At the PBEsol on HSE06 geometries level, the Ti$_{\mathrm{Si}}$–P$_{\mathrm{Si}}$ center in 4H-silicon carbide (4H polytype, charge 0, spin 1/2, on the quasi-cubic site of Si and the quasi-cubic site of Si, about C1 symmetry, nucleus: Si with 4 C at 1.84 to 1.90 Å, 3.19 Å from the atom with the most spin) (remark: the isotropic part lacks core polarization) shows an isotropic hyperfine constant a(²⁹Si) of -30.4 MHz and a ²⁹Si anisotropic hyperfine parameter b (with A∥ = a + 2b) of -1.23 MHz.
At the PBEsol on HSE06 geometries level, Au on Si's site next to Bi on Si's site in diamond cubic Si (Fd-3m) (charge -1, spin 1/2, about C1 symmetry, nucleus: Si with 3 Si at 2.32 Å and 1 Au at 2.35 Å, 4.13 Å from the atom with the most spin) (remark: rough, as it's sensitive to the k-mesh; the isotropic part lacks core polarization) shows an isotropic hyperfine constant a(²⁹Si) of 11.2 MHz and a ²⁹Si anisotropic hyperfine parameter b (with A∥ = a + 2b) of 0.06 MHz.
At the HSE level, the Si$_{\mathrm{N}}$–B$_{\mathrm{Si}}$ center in β-silicon nitride (P6$_{3}$/m, #176) (charge +1, spin 1/2, on the N site with 3 Si at a mean 1.73 Å, about C1 symmetry, nucleus: Si with 1 N at 1.94 Å, 1 B at 2.17 Å and 2 Si at 2.21 Å, part of the defect and with the most spin) (remark: the isotropic part lacks core polarization) shows an isotropic hyperfine constant a(²⁹Si) of -263 MHz and a ²⁹Si anisotropic hyperfine parameter b (with A∥ = a + 2b) of -60.6 MHz.